{"compound": "Si(110) with adsorbed H covering the rest of the surface", "system": "band of the Si-H stretch of SiH bonded to three Si (2 modes per cell) at the reacting site before the step BH3(g) → BH2* + H* (at two bonded surface atoms (bare Si and bare Si)), cell area 1.3 nm²", "method": "r2SCAN+rVV10", "harmonic wavenumber of the band's lowest mode [cm-1]": 2132, "harmonic wavenumber of the band's highest mode [cm-1]": 2141, "harmonic wavenumber (as seen by a field normal to the surface) [cm-1]": 2140, "harmonic wavenumber (as seen by a field parallel to the surface) [cm-1]": 2135}